Simulation summary

Calculations on InAl7N8 (space group P3m1) with r²SCAN yield a crystallographic density Dx of 3.921 g/cm³, a mean NN distance of 1.901 Å, a length of lattice vector a of 3.154 Å, a cell length c of 20.44 Å and a ⟨d⟩ from the In site to its 4 NNs of 2.090 Å.

Calculations on aluminum orthoniobate (AlNbO4) (space group Cmmm, no. 65) with mBEEF yield an effective mass of electrons of 0.93 mₑ.

Calculations on orthorhombic zirconium(IV) molybdate (-2% uniaxial strain along [001]) with r2SCAN+SOC yield a theoretical lowest direct bandgap of 3.792 eV.

With HSE, we obtain for BaLa2Se3 (space group P-3m1, no. 164) a D(E) averaged from about 0.2 eV below to about 0.2 eV above EF of 0.311 states/eV per atom.